DFT results

crystal; space group; system; theory; result
Mg3GeN; Pm-3m; -; r2SCAN; volume 15.1 Å³/atom
YPd2Ga; P63/mmc, no. 194; at 9 GPa; PBEsol; lowest optical phonon at the zone centre (negative if imaginary) 76.77 cm⁻¹